DFT results

crystal & case & functional & remark & molecular adsorption energy (negative if bound) [eV] \\
\hline
a-HfO2 slab with 6.7 surface OH per nm² & HfCl4 adsorbed on a full inhibitor layer of benzotriazole (bound by benzotriazole + OH* → C6H4N3* + H2O; 4.2 per nm²), less one molecule per cell,, 1.19 nm² cell & ωB97M-V//r²SCAN+rVV10 & not checked against measurements; it binds more strongly between the inhibitors; one patch of a glass that a learned potential made & -1.30 \\
bare TiN(100) slab & bis(N,N'-diisopropylacetamidinato)manganese adsorbed, 1.78 nm² cell & rev-vdW-DF2//r²SCAN+rVV10 & not checked against measurements & -2.12 \\